Calculated properties

At the r²SCAN level, Mg1 S2 Zn1 (space group P-4m2) shows a density of 3.03 g/cm³, an energy above competing phases of 31 meV/atom and a cohesive energy of 3.57 eV/atom.
At the r2SCAN+rVV10 level, the (012) surface of ReB2S4 (space group P-1) shows a surface energy of 0.44 J/m2.
At the r2SCAN+rVV10 level, Ag1 Au1 Se3 Si1 (space group P2₁/c) shows a bulk modulus of 24 GPa.
At the r²SCAN level, Li3SrC16(BO3) (space group P-6m2) shows a volume of 9.2 Å³/atom.
According to r²SCAN, SrNiBN (space group P4/nmm) has a magnetic moment of 0.00 μB/atom.
At the r²SCAN level, Ge1 Sn1 Te2 (space group Cc) shows a lattice thermal conductivity along a at 300 K by the Boltzmann equation in r2SCAN of 1.38 W/(m K), a lattice thermal conductivity along b at 300 K by the Boltzmann equation in r2SCAN of 1.61 W/(m K), a lattice thermal conductivity along c at 300 K by the Boltzmann equation in r2SCAN of 1.64 W/(m K), a free path beyond which half of the heat is carried at 300 K by the Boltzmann equation in r2SCAN of 9.2 nm, a mean lattice thermal conductivity with one isotope of each element at 300 K by the Boltzmann equation in r2SCAN of 1.47 W/(m K) and a share of the heat-carrying phonons' scattering that is by four-phonon collisions at 300 K by the Boltzmann equation in r2SCAN of 14.4 %.
At the r²SCAN level, a monoclinic aluminium niobate(40-1) slab (space group C2/m) shows a surface energy of 0.90 J/m2.
According to r²SCAN, Al4 Co2 O9 (space group P-3c1) has a density of 4.81 g/cm³, an energy above competing phases of 32 meV/atom and a cohesive energy of 5.91 eV/atom.
According to r²SCAN, a C2 Cr3 N1(10-11) slab (space group P-62m) (NSP calculation) has a surface energy of 3.83 J/m2.
According to PBEsol, Bi1 O3 Rb1 (space group Pm-3m) (compare: structure) has a volume in PBEsol of 15.37 Å³ per atom and a formation energy in PBEsol of -1.109 eV per atom.
At the phonons at Γ and the response to a field (r2SCAN) level, palladium dibromide (PdBr₂) (space group Pnnm) (temperature: 600, bands: hse06, carriers: electrons, doping: 19) shows a static permittivity, as AMSET was given it of 7.2 and a polar phonon's effective energy of 12 meV.
At the r²SCAN level, LaGeAsO6 (space group P312) shows a formation energy of -2.30 eV/atom.
According to HSE06, Al3 Cu1 Na2 Se6 (space group C2/c) has a calculated band gap of 3.05 eV.
At the r²SCAN level, HfTaN2 (space group R-3m) shows a shear modulus of 159 GPa and a Young's modulus of 409 GPa.
At the isotropic Eliashberg theory in PBEsol level, Pd12P2H5 (space group P4mm) shows a superconducting temperature by isotropic Eliashberg theory of 1.2 K.
According to PBEsol+U, of the electrons alone, at long wavelengths, F12 Mn1 O2 Rb2 Zr3 (space group Imm2) has a refractive index of 1.676 and a birefringence of 0.239.
According to strained cells' stresses (r2SCAN+rVV10), Bi1 Rh3 S6 (space group P-31c) (temperature: 900, bands: hse06, carriers: holes, doping: 19) has a longitudinal modulus, as AMSET was given it of 125 GPa.
At the r²SCAN level, Li12 N12 U3 W1 (space group Im-3m) shows a volume of 11.3 Å³/atom.
At the r2SCAN+U level, As1 Bi1 Cu2 O6 (space group Pnma) shows a shear modulus of 43 GPa and a Young's modulus of 114 GPa.
According to r2SCAN with the gap of HSE06, with independent particles, Al4 C4 Mg3 S1 (space group R-3m) has a film's extinction coefficient k at 633 nm of 0.00 and a film's refractive index n at 633 nm of 2.66.
At the r2SCAN+rVV10 level, Ba6 Hf5 Ni1 O18 (space group R-3m) shows a magnetic moment of 0.00 μB/atom.
At the r2SCAN+rVV10 level, As1 P3 Ru1 (space group Pc) shows a volume of 16.2 Å³/atom.
According to r²SCAN, Ge2 N8 Ti5 (space group R-3m) has a magnetic moment of 0.00 μB/atom.
At the r2SCAN+U level, Ba1 Cu2 O4 (space group Pnma) shows a magnetic moment of 0.00 μB/atom.
According to r²SCAN, Al1 K5 O4 (space group Pbca) has a volume of 17.8 Å³/atom.
At the r2SCAN+rVV10 level, the (21-1) surface of Zr3TiO8 (space group P21) shows a surface energy of 1.31 J/m2.
At the r²SCAN level, a B2 Ta1 Ti1(11-1) slab (space group P2₁/m) shows a work function of 4.73 eV.
According to r²SCAN, ZnVO3 (space group Cc) has a magnetic moment of 0.20 μB/atom.
At the Boltzmann equation in the hybrid HSE06 level, O9 Pb3 Sb4 (space group R3) (temperature: 300) shows a mean width of the phonons, as a share of their frequency, at 300 K by the Boltzmann equation in HSE06 of 14.09 %.
At the r²SCAN level, a Cs6 O1(110) slab (space group I4/mmm) shows a work function of 1.73 eV.
At the r²SCAN level, N4 Ti1 Zn2 Zr1 (space group Pc) shows a formation energy of -1.06 eV/atom.
At the r2SCANh level, Cs1 Nb1 O13 Ti3 Zr2 (space group P-1) shows an electronic permittivity of 3.29, a lowest optical vibration at Γ of 17 cm⁻¹ and a highest vibration at Γ, with the longitudinal shift of 980 cm⁻¹.